Computed values

PBE+D3(BJ) predicts that a sheet of 3R-MoSSe (space group R3m) (2 layers) has a cleavage energy of 0.61 J/m^2.
DFT (PBEsol) gives Ni3Al4 (space group C2/m) a minimum distance between any two atoms of 2.378 Å.
optB86b-vdW predicts that a film, in (010) orientation, of NaO2 (about 8 Å thick, with S for the outermost O) (remark: doubtful) has a density of states within about 0.2 eV of the Fermi energy of 0.628 states/eV per atom.
vdW-DF gives ordered In0.5Ga0.5As0.5Sb0.5 (space group Cm, monoclinic) (remark: doubtful: it includes the strain energy of another functional's geometry) a ΔHf of -0.13 eV atom⁻¹.